DFT results

gaseous MoCl5(thf), name: pentachloro(tetrahydrofuran)molybdenum
functional: ωB97M-V//ωB97X-D3(BJ)
Mo 4d contribution to the orbital occupied by the extra electron at the optimized anion geometry: 65 %
Cl 3p contribution to the orbital occupied by the extra electron at the optimized anion geometry: 32 %
root-mean-square radius of the excess electron's orbital at the optimized anion geometry: 1.7 Å